Computed values

YTaGe (P4/nmm) / MACE-MPA-0 (machine-learned potential) / bulk modulus: 108 GPa